HISS predicts that Si on Hf's site near the interface of Hf0.5Zr0.5O2/SiO2 on Si(001) (0.7 Å into the amorphous Hf0.5Zr0.5O2 from interface 2, the first interface of SiO2 with Hf0.5Zr0.5O2, at a site bonded to 6 O, Fermi level at the VBM of Si, against Si and hcp Hf) (remark: one site in one model; not converged with the cell's size; a hybrid's energy for a metal is a doubtful reference; not checked against measurements) has a formation energy of the 0 charge state of 2.50 eV.
PBEsol on HSE06 geometries gives the (N_O + Li_Mg) complex in MgO (Fm-3m, no. 225) (charge -1, spin 1/2, about C4v symmetry, nucleus: Li with 5 O at 2.04 to 2.17 Å and 1 N at 2.23 Å, part of the defect, 2.23 Å from the atom with the most spin) a contact hyperfine coupling to the lithium-7 nucleus of 5.67 MHz, a lithium-7 axial hyperfine parameter (A∥ − a_iso)/2 of 3.23 MHz, a quadrupole coupling constant χ(⁷Li) of 0.00 MHz and a net spin within the atom's Voronoi cell of 0.032 electrons.
r2SCAN molecular dynamics predicts that the recoil ejection of Si from the surface of Si(100)-(2×1), with one OH and one H on each dimer, and every OH on the same side of the row (kick along the outward normal to the Si atom, which has 4 Si-Si bonds to the surface and lies 3.26 Å below the highest atom, 1.18 nm² cell at 0 K, one trajectory after a recoil of 14.11 eV) has an outward normal displacement of Si at t = 5.57 fs of 0.54 Å, an outward normal displacement of Si at t = 11.74 fs of 1.07 Å, an outward normal displacement of Si at t = 17.58 fs of 1.51 Å, an outward normal displacement of Si at t = 25.47 fs of 2.03 Å, an outward normal displacement of Si at t = 34.33 fs of 2.54 Å and an outward normal displacement of Si at t = 44.18 fs of 3.06 Å.
r2SCAN+rVV10 predicts that the band of the symmetric Co-C stretch of CH bonded to two C and Co (one mode per cell) at the reacting site after the step CoCp(CO)2 → Co(C5H5)(CO)* + CO* on Ru(0001) with no preadsorbed species (1.0 nm² cell) (remark: such values missed their lab check in r2SCAN+rVV10; the product may have lower forms) has a ν̃_harm of 401 1/cm and a harmonic frequency with H replaced by D of 386 1/cm.
DFT (LDA) gives MoSSe bilayer sliding from AbA BcB to AbA CaC stacking, lower layer Se-Mo-S and upper layer S-Mo-Se from the bottom (at +2% biaxial strain, sites lettered from the bottom, anions in capitals) (remark: not checked against measurements) a shear-type domain boundary energy (Frenkel-Kontorova) of 1.052 eV/nm, a formation energy of a tensile domain wall within the FK model of 1.692 eV/nm and a tensile domain wall width (Frenkel-Kontorova model) of 5.08 nm.
TASK on r2SCAN geometries gives crystalline ZnTe (F-43m) containing 6.25 Cl_Te impurities per hundred Te sites (1.1×10²¹ cm⁻³) (periodic array of neutral dopants, at the undoped r2SCAN+rVV10 lattice, no spin-orbit coupling) (remark: not checked against measurements) a number of conduction electrons per impurity atom of 1.
PBEsol ΔSCF on r2SCAN+rVV10 geometries predicts that an N atom (in C8H23HfN4; bonded to 2 C and Hf; N-C 1.45 to 1.46 Å, N-Hf 2.07 Å; one of 2 alike) of reacted Hf(NMe2)4 (split into C8H23HfN4 (on C) and H (on C)) on clean diamond C(100)(2×1), symmetric-dimer reconstruction (coverage 0.99 per nm²) (remark: its lab check passed, but had no case like this; other products may be lower) has a BE(N 1s) relative to E_vac of the surface prior to adsorption (single-line experimental calibration) of 402.89 eV.
PBE0-D3(BJ)//ωB97X-D3(BJ) predicts that the gas-phase dissociative electron attachment e⁻ + ScCl2(NEt2) → ScCl(NEt2)⁻ (rearranged) + Cl (remark: not checked against measurements) has a reaction threshold energy from thermochemistry at 0 K of 4.48 eV.
r2SCAN on r2SCAN+rVV10 geometries gives the reaction Hf-N + H2 → Hf-H + H-N of one molecule with one Hf-N bond in a-Hf2Si2O5N2 (at one 2.05 Å bond picked for a low product, with the attacked Hf bonded to 3 N and 3 O, and the leaving N to 1 Si and 2 Hf at angles of 116° and 130° to the bond) (remark: the same calculation in r2SCAN+rVV10 missed its lab check on reaction energies; a learned potential made the glass; other bonds change too; the search is unsure in glasses with a metal; the attacked bond doesn't fully break) a reaction energy relative to the gas-phase molecule and the pristine glass (negative = exothermic) of -0.39 eV.
rev-vdW-DF2//r2SCAN+rVV10 gives the reaction O-Co(C5H5)* + N2H4 → O-Co(NHNH2)* + CpH (co-reactant's ligand exchange; following O-H* + CoCp2 → O-Co(C5H5)* + CpH; the grafted Co is bonded to one O and one OH of the surface) on α-cristobalite SiO2(101) surface with a single-silanol density of 4.9 nm⁻² (1.63 nm² cell) (remark: not checked against measurements; its electronic state is in doubt; other bonds change too; the reference surface isn't in its lowest form) a ΔE_rxn from the separated reactants to the separated products of 0.71 eV and an E_des (product) of 1.67 eV.
PBE0-D4//rev-vdW-DF2 gives solid Pd(C8H11O2)2 (C8H11O2 has SMILES CC(=O)C1=C([O-])CCCC1) (molecular crystal, space group Pbca, 4 formula units per primitive cell) (remark: the same calculation in rev-vdW-DF2 missed its lab check on differences between like compounds) a subl. enthalpy (298 K) of 146.6 kJ/mol.
DFT-r2SCAN gives a Ga atom (bonded to 4 O; 3.91 Å from the defect) at an O vacancy holding one H (charge +1; as H on metal; the missing O was bonded to 2 Ga and 1 Zn; nearest metals Ga at 1.9 Å, Zn at 2.0 Å, Ga at 2.5 Å, Ga at 2.5 Å and Zn at 3.5 Å) in amorphous Ga-Zn oxide (Ga:Zn = 2:1) (remark: such values missed their lab check; a learned potential made the glass; includes a lasting rearrangement of the glass) a ⁷¹Ga quadrupolar coupling constant C_Q of -9.5 MHz and an asymmetry parameter η of the electric field gradient tensor of 0.44.
TASK predicts that a Si vacancy with added 3 H near the interface of Si4O5N2 on Si(001) (1.0 Å into the Si from interface 1) (remark: one site in one model; one charge is only metastable; the same calculation in HSE06 missed its lab check) has a +2/+1 trap level above the silicon valence band edge of -1.59 eV.
transition-state theory with Eckart tunneling on ωB97M-V//ωB97X-D3(BJ) gives the gas-phase ligand exchange Sn(CH3)4 + Si(CH3)3(N(CH3)2) → Sn(N(CH3)2)(CH3)3 + Si(CH3)4 (remark: not checked against measurements) a log10(k∞/cm³ molecule⁻¹ s⁻¹) at 100 °C of -46.5, a log10(k∞/cm³ molecule⁻¹ s⁻¹) at 200 °C of -40.4, a log10(k∞/cm³ molecule⁻¹ s⁻¹) at 300 °C of -36.3 and a log10(k∞/cm³ molecule⁻¹ s⁻¹) at 400 °C of -33.4.
ωB97M-V/C-PCM//B3LYP-D4 predicts that the aqueous oxidation of the Ge-Ge bond of Ge(OGeH3)(GeH3)2-GeH3 (a cluster model of germanium under its native oxide) by H2O2 (3 further explicit waters, etchant at 1 mol/L, one-step oxidation) (remark: this method missed its lab check; ωB97M-V's barriers for Ge and SiGe are far above those from measured etch rates) has an activation free energy at 25 °C (largest rise from the reactants or any earlier minimum) of 152.4 kJ/mol and a lg(k/s⁻¹) per bond from Eyring theory at 25 °C and c(etchant) = 1 mol/L of -13.9.
binary-encounter-Bethe (BEB) theory on G0W0 levels//ωB97X-D3(BJ) gives gaseous WCl5(PMe3) (name: pentachloro(trimethylphosphine)tungsten) (remark: not checked against measurements) a maximum total electron ionization cross section σ_max of 36.4 Å² and an E(σ_max) for electron-impact ionization of 68 eV.
rev-vdW-DF2 gives an ordered monolayer of the sulfonic acid C18H38O3S (R-SO3H → RSO3* + H*, R = octadecyl, H* on a surface anion) on alpha-phase Al2O3 with a clean exposed (1-102) plane (4.11 molecules per nm², 1 per cell) (remark: not checked against measurements) a grafting energy per molecule from the vapour onto the ungrafted surface (favourable when negative) of -4.77 eV and a SAM formation energy per area vs the unfunctionalized surface and gas-phase precursor (favorable when negative) of -19.6 eV/nm².
DFT (LDA) predicts that polar orthorhombic (Pca21) ZrO2 with Be on 3.12% of the cation sites and compensating vacancies on 1.56% of the O sites (clamped to the polar phase's (111) plane at +2% biaxial strain, in its own lowest orientation, one quasi-random Zr31BeO63 cell) (remark: not checked against measurements) has a film energy relative to the polar orthorhombic phase (Pca2_1) film of -0.4 meV per formula unit.
rev-vdW-DF2 gives Mo(CH3)F5(ads) → MoF5(ads) + CH3(ads) on Mo(111) (remark: this method puts whole depositions too far uphill) an energy change of the surface reaction, each species adsorbed on its own of -0.99 eV.
r2SCAN+rVV10//rev-vdW-DF2 gives surface-bound F atom on Al-terminated Ni2Al3(10-11) (remark: the same calculation in rev-vdW-DF2 missed its lab check on binding energies) a harmonic ΔG_ads at 200 °C, 10 Pa of -4.88 eV, a harmonic ΔG_ads at 300 °C, 10 Pa of -4.67 eV and a harmonic ΔG_ads at 400 °C, 10 Pa of -4.47 eV.
DFT-r2SCAN predicts that Mn at the coincidence-site interface formed by Ru(0001) and wurtzite-type AlN(000-1) with N termination (one solute atom per 0.76 nm², matched at 4:3 surface cells, rotated by 30°, AlN strained by 0.5% and 0.5%) (remark: not checked against measurements; an idealized interface, with no sites tried inside the AlN) has a minimum segregation energy over all sites, relative to a substitutional site in bulk Ru (negative if bound) of -0.75 eV.
DFT-r2SCAN predicts that interstitial C (C_i) diffusion in 3C-GaP (path: the lowest for long-range travel, charge +2) (remark: not checked against measurements) has a migration energy barrier of 1.23 eV, a migration volume (positive if pressure raises the barrier) of 4.1 Å^3, a strain derivative of the migration barrier for biaxial strain in the (001) plane (tensile positive), minimum over orientations of -74 meV/%, a dE_m/dε for in-plane biaxial strain, (001) plane (ε > 0 in tension, max. over orientations) of 71 meV/%, a min. dE_m/dε over orientations (uniaxial stress ∥ [110], tensile ε > 0) of -70 meV/% and a maximum strain derivative of the migration barrier over orientations, uniaxial stress along [110] (tensile strain positive) of 62 meV/%.
DFT-PBEsol gives Si in place of Ta in the a-Ta2O5 stack between TiN(001) electrodes, with an added 5.2 O/nm² (2.7 Å from the electrode's outer plane at interface 1, at a site bonded to 1 N + 6 O, 8.6×10¹³ per cm²) (remark: one site in one model; only its sign was checked against measurements) an electron injection barrier shift (positive = EWF increase) of -0.17 eV.
LAK with a full core hole on r2SCAN geometries predicts that an O atom (neighbours Ga at 1.88 Å (which has 4 O), Ga at 2.00 Å (5 O), In at 2.18 Å (5 O), In at 2.28 Å (5 O); 2.24 Å from the defect) at an O vacancy (charge 0; the missing O was bonded to 3 In; nearest metals In at 1.7 Å, In at 2.1 Å, In at 2.4 Å, Ga at 2.9 Å and Ga at 3.5 Å) in amorphous InGaZnO4 cooled from the melt at 3 K/ps (remark: such values missed their lab check; a learned potential made the glass) has a ΔE_onset (O K-edge XAS, relative to the same atom without the defect) of -0.63 eV and an O K-edge XAS spectral centroid relative to that of the same atom in the absence of the defect of -0.36 eV.